DFT-r2SCAN predicts that LaPdGeN (P4/nmm) has an energy of formation of -1.0 eV per atom.
PET-OMAD-S (machine-learned potential) predicts that BeHgMgS3 (Imm2, #44) (-3% biaxial strain in the (001) plane) has a volume of 20 Å³ per atom.
DFT-r2SCAN predicts that AgInSnTe4 (I-4, #82) (remark: without LO-TO splitting) has a top optical phonon of 186 cm⁻¹.
DFT-PBEsol predicts that FeRh2Zr3 (P4/mmm, #123) has a lowest optical phonon at the zone centre (negative if imaginary) of 64.42 cm⁻¹.
PET-OMAD-S (machine-learned potential) predicts that AsTaY (I4/mmm, #139) (+2.25% biaxial strain in the (001) plane) has an energy relative to the unstrained cell of 14.02 meV/atom and a mean in-plane stress, positive in tension of 4.938 GPa.
DFT-HSE06 gives hexagonal perovskite Ba5O15Ta4 (remark: without LO-TO splitting) a top optical phonon of 878 cm⁻¹.
DFT-r2SCAN gives Co2In3Ti3 (P-62m, #189) a lowest optical phonon at the zone centre (negative if imaginary) of 90.41 cm⁻¹.
MACE-MPA-0 (machine-learned potential) predicts that GaLiSe4Zn2 (I-42m, #121) has a volume of 24 Å³ per atom.
DFT-r2SCAN gives LaO6TaTi (P-31c, #163) (-0.5% biaxial strain in the (0001) plane) a calculated smallest direct gap of 4.042 eV.
DFT-PBEsol predicts that CaIrSn (P4/nmm, #129) (+3% biaxial strain in the (001) plane) has a volume of 23 Å³ per atom.
DFT-r2SCAN gives ordered Sn0.25Ge0.25Si0.5O2 (Immm, #71) a hole mass (harmonic mean over directions) of 1.336 m_e, a shear modulus (Hill average) of 153.8 GPa, a Young's modulus (Hill average) of 387.1 GPa, a Poisson's ratio (Hill average) of 0.259 and a longitudinal speed of sound in a polycrystal of 9.164 km/s.
PBEsol on HSE06 bands+SOC gives MoN2Zn (P6_3/mmc, #194) an electron mobility at 300 K (mean over directions) of 92.89 cm²/(V s), an electron mobility at 300 K (in the basal plane) of 83.51 cm²/(V s), an electron mobility at 300 K (along c) of 111.6 cm²/(V s), an electron mobility at 300 K (in the strained plane, on average) of 83.51 cm²/(V s), an electron mobility at 300 K (normal to the strained plane) of 111.6 cm²/(V s) and a hole mobility at 300 K (mean over directions) of 68.52 cm²/(V s).